Computed values

According to PBE, tetragonal YScInN₃ (I4mm) has a m_h* (harmonic average over directions) of 0.378 m_0, a G_H of 101.3 GPa, an E_VRH of 251.6 GPa, a C11 of 322.9 GPa and a C12 of 61.50 GPa. At the LDA level, tetragonal ordered ZnS₀.₂₅Se₀.₂₅Te₀.₅ (P4̄2m) shows a m_h* (harmonic average over directions) of 0.203 m_0. According to WC, orthorhombic MgZn₂Se₃ (Imm2) (+1.5% [001] uniaxial strain) has a m_h* (harmonic average over directions) of 0.316 m_0, a strain energy of 0.622 meV/atom and a uniaxial stress σ (positive in tension) of 0.556 GPa. At the rSCAN level, hexagonal ordered W₀.₅Mo₀.₅Te₂ (P6̄m2) (remark: doubtful) shows a m_h* (harmonic average over directions) of 0.541 m_0.